Calculated properties

When BeIn2SnAs2P2 (C2) is calculated with r²SCAN, the lowest optical phonon at the zone centre (negative if imaginary) is 74.42 cm⁻¹.
When ScMo5 (C2/m) (biaxially strained by -1.5% in the (001) plane) is calculated with r²SCAN, the lowest optical phonon at the zone centre (negative if imaginary) is 147.1 cm⁻¹.
When Nb2Ru3Al (Cmmm) is calculated with SevenNet-l3i5 (machine-learned potential) (remark: doubtful: it relaxed to a cell whose proportions differ from the given one's by over 8%), the lowest optical phonon at the zone centre (negative if imaginary) is 62.72 cm⁻¹.
When Y2CuAl3 (P3m1) is calculated with GGA-PBEsol, the lowest optical phonon at the zone centre (negative if imaginary) is 89.34 cm⁻¹, the resistivity from phonons at 300 K (in the basal plane) is 30.54 μΩ cm, the resistivity from phonons at 300 K (along c) is 112.1 μΩ cm, the electron-phonon coupling constant λ is 0.305 and the electrons' mean free path at 300 K is 7.400 nm.
When CdAlPSe (R3m) is calculated with LDA, the lowest optical phonon at the zone centre (negative if imaginary) is 61.16 cm⁻¹.
We ran HSE on Sc2FePd (P4/mmm) and found that its lowest optical phonon at the zone centre (negative if imaginary) is 147.1 cm⁻¹.
We ran r2SCAN+rVV10 on SrIn2I4 (C2/m) (biaxially strained by -1.6% in the (010) plane) and found that its lowest optical phonon at the zone centre (negative if imaginary) is 25.54 cm⁻¹.
We ran r²SCAN on LaNi2Ga2 (I4/mmm) and found that its lowest optical phonon at the zone centre (negative if imaginary) is 56.64 cm⁻¹.